## second transition state of Sc-O bond rupture in the wet etching of Sc2O3 by aqueous HF2⁻ (cluster model Sc(OH)2(H2O)-OSc(OH)2(H2O)), 3 further explicit waters, etchant at 1 mol/L, a path on which the metal first binds the new group; at this point: Sc-F forms
ωB97M-V/SMD//B3LYP-D4 results
Wiberg bond index of the Sc–O bond to the leaving group: 0.47
forming-bond Sc–F Wiberg index: 0.10